bixbyite Sc2O3, pair made of an Al-on-Sc substitution and a N-on-O substitution (Al(Sc)–N(O)), defect charge 0, C1 point symmetry by DFT (r2SCAN) → bond length r(N–Al) in the defect centre 1.976 Å, interatomic distance d_Al–O from the defect Al, averaged over 4 adjacent O atoms 1.976 Å, total magnetic moment (spin contribution) 1 Bohr magnetons